Simulation summary

According to r2SCAN with independent particles and PBE0's gap, at 546 nm, Ba7SrCaSi12O15(CN2)6N8 (P1) (gap: own, wavelength: 546, thickness: 500) has a sub-direct-gap refractive index n(546 nm) of 1.76 and a birefringence Δn at 546 nm for a photon energy below the direct gap of 0.220.